Simulation summary

Crystal; Space group; Method; Remark; E_form [eV/atom]
NiFe₄; I4/m, tetragonal; DFT-PBEsol; -; 0.0
Mn₃B; Pnma, orthorhombic; DFT (r2SCAN); -; -0.1
Ni₃LiC; Pm-3m, cubic; SevenNet-l3i5 (machine-learned potential); -; -0.2
PtLiRbF₆; P-31m, trigonal; rSCAN; doubtful: it includes the strain energy of another functional's geometry; -1.8
MnSmGe; P4/nmm, tetragonal; DFT-PBEsol; -; -0.4
La9Rh2Sn3; P-3m1; DFT-PBEsol; -; -0.5
TcKCl₆; R-3m, rhombohedral; GAM; doubtful: it includes the strain energy of another functional's geometry; -0.8
NiRh₅; P4/mmm, tetragonal; DFT-PBEsol; -; 0.0